DFT results

Within r2SCAN+D3(BJ)-ATM, tetragonal CuZn2GaTe4 (copper zinc gallium telluride) (space group I-42m, no. 121) is found to have a formation energy of -0.43 eV per atom.
Au3Li (space group P4/mmm) was studied in PET-OMAD-S (machine-learned potential), where its formation energy equals -0.24 eV per atom.
rhombohedral As2In5Sb3 (space group R3m, no. 160) was studied in r2SCAN+D3(BJ)+SOC (remark: doubtful: it includes the strain energy of another functional's geometry), where its formation energy equals -0.25 eV per atom.
tetragonal BeZnS2 (beryllium zinc sulfide) (space group P-4m2, no. 115) was studied in LAK, where its formation energy equals -1.13 eV per atom.
MgPt3S8 (space group R-3m) was studied in HSE06+D3(BJ), where its formation energy equals -0.49 eV per atom.
orthorhombic Cd4STe3 (space group Pmm2, no. 25) was studied in PET-MAD-S 1.6 (machine-learned potential), where its formation energy equals -0.62 eV per atom.
tetragonal Br4CdCs2I2Mg (space group I4/mmm, no. 139) was studied in PBEsol+D3 (remark: doubtful: it includes the strain energy of another functional's geometry), where its formation energy equals -1.76 eV per atom.
Within r²SCAN, trigonal Mg3Ir2ZnSi2 (magnesium iridium zinc silicide) (space group P3m1, no. 156) is found to have a formation energy of -0.61 eV per atom.
tetragonal La4Pt3O8 (lanthanum platinum oxide) (space group I4/mmm, no. 139) was studied in r²SCAN, where its formation energy equals -2.38 eV per atom.
Tl2TeCl2Br4 (space group I4/m) was studied in HSE, where its formation energy equals -0.75 eV per atom.
hexagonal LiCo6P4 (lithium cobalt phosphide) (space group P-6m2, no. 187) was studied in LDA, where its formation energy equals -0.81 eV per atom.
Within r²SCAN, CsLaSe2 (space group R-3m) is found to have a formation energy of -2.10 eV per atom.
Within rVV10, C5Sb4 (space group R3c) is found to have a formation energy of 1.33 eV per atom.
La4As (space group Pm-3m) was studied in r²SCAN, where its formation energy equals -0.46 eV per atom.
CoSr2I6 (space group C2/m) was studied in rVV10, where its formation energy equals -1.46 eV per atom.
Within PET-OMat-S (machine-learned potential), CoSnSb (space group F-43m) is found to have a formation energy of -0.03 eV per atom.
Within MACE-MPA-0 (machine-learned potential), orthorhombic Ag-Sn compound AgSn4 (space group Ccce, no. 68) is found to have a formation energy of 0.03 eV per atom.
tetragonal Ta2WB2 (tantalum tungsten boride) (space group P4/mbm, no. 127) was studied in GGA-PBEsol, where its formation energy equals -0.72 eV per atom.
Within r²SCAN, tetragonal Ta-Nb-Ru compound Ta3Nb3Ru2 (space group I4mm, no. 107) is found to have a formation energy of -0.25 eV per atom.
Within PET-OMAD-S (machine-learned potential), orthorhombic HfZrN2 (hafnium zirconium nitride) (space group Pmma, no. 51) is found to have a formation energy of -1.92 eV per atom.
Within r²SCAN, cubic Ca-Mg-La compound CaMg2La (space group Fm-3m, no. 225) is found to have a formation energy of -0.12 eV per atom.
Hf2TaNi (space group P4/mmm) was studied in HSE, where its formation energy equals -0.15 eV per atom.
Within optB88-vdW, rhombohedral WRu3Ge4 (tungsten ruthenium germanide) (space group R3, no. 146) is found to have a formation energy of -0.07 eV per atom.
rhombohedral MgCd2CoO4 (magnesium cadmium cobalt oxide) (space group R3m, no. 160) was studied in GGA-PBEsol (remark: not the ground state), where its formation energy equals -1.25 eV per atom.
VSiGe (space group P3212) was studied in MACE-MPA-0 (machine-learned potential), where its formation energy equals -0.30 eV per atom.
Within SCAN, hexagonal Ge2Ir3Ni3Si (space group P-62m, no. 189) (remark: doubtful: it includes the strain energy of another functional's geometry) is found to have a formation energy of -0.29 eV per atom.
tetragonal Zr-Co-Al compound Zr2CoAl8 (space group P4/mmm, no. 123) was studied in GGA-PBEsol, where its formation energy equals -0.50 eV per atom.
Within LDA, trigonal P2Sn2Te5 (space group P-3m1, no. 164) is found to have a formation energy of 0.00 eV per atom.
Within r2SCAN+rVV10+SOC, orthorhombic ClScSe (space group Pmmn, no. 59) is found to have a formation energy of -2.21 eV per atom.
Within GGA-PBEsol, Ca6Ge2O (space group Fm-3m) is found to have a formation energy of -1.05 eV per atom.
CaGeF6 (space group R-3) was studied in r²SCAN, where its formation energy equals -3.30 eV per atom.
AuNiSb (space group F-43m) was studied in GGA-PBEsol, where its formation energy equals -0.10 eV per atom.